Computed values

When the reaction Si2H6(g) → SiH3* + SiH3* (dissociative adsorption) at the two atoms of one dimer (bare Si and bare Si) on otherwise H-covered Si(001)-2×1, with one Sb atom just under the site (2.36 nm² cell) is calculated with HSE06-D3(BJ)//r2SCAN+rVV10 (remark: not checked against measurements), the adsorption energy before reaction (negative if bound) is -0.65 eV and the reaction energy (from the separated reactants to the product) is -1.81 eV.
We ran HSE06-D3(BJ)//r2SCAN+rVV10 on the reaction N-Hf(NMe2)3* + N2H4 → N-Hf(NMe2)2(NHNH2)* + HNMe2 (co-reactant's ligand exchange; following N-H* + Hf(NMe2)4 → N-Hf(NMe2)3* + HNMe2; the grafted Hf is bonded to one NH and one NH2 of the surface) on β-phase Si3N4(0001) with surface group densities of 6.0 nm⁻² (NH2) and 6.0 nm⁻² (NH) (slab model with a 1.50 nm² lateral cell) (remark: not checked against measurements) and found that its adsorption energy before reaction (negative if bound) is -0.89 eV, its reaction energy (from the separated reactants to the separated products) is -0.16 eV, its reaction energy (from the separated reactants to the separated products, at the best site found) is -0.35 eV, its reaction energy (from the separated reactants to the adsorbed products, before desorption) is -0.60 eV and its desorption energy of the gaseous product is 0.43 eV.
When the etch step (*Si)SiF3 + HF(g) → *SiH + SiF4(g) (HF breaking the last Si-Si back bond; once the site has reacted with 2 HF) on H-Si(110) surface with each top Si atom singly terminated (simulation box with 1.25 nm² in-plane area) is calculated with HSE06-D3(BJ)//r2SCAN+rVV10 with a CCSD(T) cluster correction (remark: not checked against measurements), the adsorption energy before reaction (negative if bound) is -0.17 eV.
We ran RPBE//r2SCAN+rVV10 on the reaction H2S → SH* + H* (dissociative adsorption) on bare amorphous InGaZnO4 (1.16 nm² cell) (remark: not checked against measurements; one patch of a glass that a learned potential made) and found that its adsorption energy before reaction (negative if bound) is -0.48 eV, its reaction energy (from the separated reactants to the product) is -1.43 eV and its reaction energy (from the separated reactants to the product, at the best site found) is -1.58 eV.
We ran r2SCAN+rVV10 on the reaction SiH2Cl2(g) → SiH2Cl* + Cl* (dissociative adsorption) at two bonded surface atoms (bare Ge and bare Ge) on H-terminated Ge(110) except at the reaction site (slab model with a 1.36 nm² lateral cell) (remark: not checked against measurements) and found that its adsorption energy before reaction (negative if bound) is -0.36 eV and its reaction energy (from the separated reactants to the product) is -1.58 eV.
We ran ωB97M-V//r2SCAN+rVV10 with a CCSD(T) cluster correction on the reaction Si-H* + ZrCl4 → Si-ZrCl3* + HCl (ligand exchange on a hydrogen-ended surface) on dimerized Si0.5Ge0.5(100)-2×1 with one H adsorbed at each end of every dimer (slab model with a 1.22 nm² lateral cell) (remark: not checked against measurements; one random arrangement of the alloy) and found that its adsorption energy before reaction (negative if bound) is -0.61 eV, its reaction energy (from the separated reactants to the separated products) is 1.25 eV, its reaction energy (from the separated reactants to the adsorbed products, before desorption) is 0.91 eV and its desorption energy of the gaseous product is 0.35 eV.
We ran r2SCAN+rVV10 on the reaction O-H* + Hf(NEtMe)4 → O-Hf(NEtMe)3* + HNEtMe (first ligand exchange) on hydroxylated α-Al2O3(0001), with 5.1 terminal OH and 5.1 bridging OH per nm² (slab model with a 1.37 nm² lateral cell) (remark: not checked against measurements) and found that its adsorption energy before reaction (negative if bound) is -0.97 eV, its reaction energy (from the separated reactants to the separated products) is -1.45 eV, its reaction energy (from the separated reactants to the separated products, at the best site found) is -1.53 eV, its reaction energy (from the separated reactants to the adsorbed products, before desorption) is -1.96 eV and its desorption energy of the gaseous product is 0.51 eV.
We ran r2SCAN+rVV10 on the reaction Al(CH3)3(g) → Al(CH3)2* + CH3* (dissociative adsorption; Al(CH3)2 goes to the P atom and CH3 to the In atom) at the two atoms of one dimer (bare In and bare P) on clean InP(001)-2×4 with mixed dimers (2.77 nm² cell) (remark: not checked against measurements) and found that its adsorption energy before reaction (negative if bound) is -1.17 eV and its reaction energy (from the separated reactants to the product) is -1.08 eV.
When the etch step (*O)Si(OH)3 + H2O(g) → *OH + Si(OH)4(g) (H2O breaking the last Si-O back bond, with a neighbouring group of the surface as the proton's relay; once the site has reacted with 2 H2O) on SiO2(101) surface in the α-cristobalite phase with a silanol number of 4.9 OH/nm² (single silanols) (simulation box with 1.63 nm² in-plane area) is calculated with HSE06-D3(BJ)//r2SCAN+rVV10 with a ωB97M-V cluster correction (remark: not checked against measurements), the adsorption energy before reaction (negative if bound) is -0.66 eV, the reaction energy (from the separated reactants to the separated products) is 0.83 eV, the reaction energy (from the separated reactants to the adsorbed products, before desorption) is -0.39 eV and the desorption energy of the gaseous product is 1.22 eV.
When the ligand transfer F* + SiCl4 → Cl* + SiFCl3, which hands Cl to the added Al atom (originally bonded to 5 F) on α-AlF3(01-12) with one added AlF3 unit (1.92 nm² cell) is calculated with RPBE//r2SCAN+rVV10 (remark: not checked against measurements), the adsorption energy before reaction (negative if bound) is 0.46 eV, the reaction energy (from the separated reactants to the adsorbed products, before desorption) is 0.35 eV and the reaction energy (from the separated reactants to the separated products, in the surface's lowest form found) is -0.16 eV.
We ran rev-vdW-DF2//r2SCAN+rVV10 on the ligand transfer O* + COCl2 → O-COCl* + Cl*, which hands Cl to a top Mo atom (originally bonded to 6 O) on α-MoO3 (010), clean surface (periodic surface cell, 1.29 nm² in area) (remark: not checked against measurements; the slab may be too thin) and found that its adsorption energy before reaction (negative if bound) is -0.25 eV and its reaction energy (from the separated reactants to the product) is 0.49 eV.
When the ligand transfer F* + Al(CH3)3 → CH3* + AlF(CH3)2, which hands CH3 to a top Zn atom (originally bonded to 5 F) on (110) ZnF2 (periodic surface cell, 1.65 nm² in area) is calculated with HSE06-D3(BJ)//r2SCAN+rVV10 (remark: not checked against measurements), the adsorption energy before reaction (negative if bound) is -1.57 eV and the reaction energy (from the separated reactants to the separated products) is 0.13 eV.